DFT results

[DFT (PBE)] Hf1 N1 Zr1 in Pmn21 (remark: doubtful: it includes the strain energy of another functional's geometry): E_form = -1.24 eV/atom
[DFT (PBEsol)] Mn5PtNi4 in P4/mmm: E_form = 0.00 eV/atom
[MACE-MPA-0 (machine-learned potential)] Al3 As2 P1 in I-4m2: E_form = -0.53 eV/atom
[DFT (PBE)] C2 Fe4 P1 V1 in I4/mcm: E_form = -0.03 eV/atom
[r2SCAN meta-GGA] Fe2OSe in I-4m2 (remark: not the ground state; doubtful: it includes the strain energy of another functional's geometry): E_form = -0.43 eV/atom
[DFT (PBEsol)] O6 Pb2 Sn1 Ti1 in Pmm2 (remark: doubtful: it includes the strain energy of another functional's geometry): E_form = -2.02 eV/atom
[WC] Al1 Ga1 O3 in R-3 (remark: doubtful: it includes the strain energy of another functional's geometry): E_form = -2.48 eV/atom
[DFT (PBE)] Cr2 Mo1 N3 in P-62c: E_form = -0.44 eV/atom
[DFT (PBE)] Cd3 Se1 Te2 in P3m1: E_form = -0.50 eV/atom
[DFT (PBE)] Ge1 Sc2 Se1 Te3 in Imm2: E_form = -0.89 eV/atom
[rev-vdW-DF2] phosphorus(III) oxide in Fd-3m: E_form = -1.64 eV/atom [observed: P4O6 (monoclinic, P21/m): formation enthalpy -1640 kJ/mol (298 K)]
[PET-OMat-S (machine-learned potential)] Hf3 Mo3 N8 Nb2 in Pm: E_form = -0.93 eV/atom
[RPBE] cubic zirconium(IV) oxide in Fm-3m (remark: doubtful: it includes the strain energy of another functional's geometry): E_form = -3.13 eV/atom [observed: ZrO2 (monoclinic, P21/c): formation enthalpy -1094.3 kJ/mol (298 K)]
[DFT (PBE)] As1 Ni1 Ta1 in Pnma: E_form = -0.40 eV/atom
[PBE+U] Cr3 Mn1 O8 Zn2 in C2/m: E_form = -2.19 eV/atom
[SevenNet-l3i5 (machine-learned potential)] ordered Y3Sc0.5Al0.5N4 in C2/m: E_form = -1.58 eV/atom